* Al4TeSeSO, atomically thin sheet: MS2 (remark: doubtful: it includes the strain energy of another functional's geometry) mixing enthalpy ΔH_mix with respect to Al4TeSeS2 and Al4TeSeO2 in the same 2D structure 27.41 meV/atom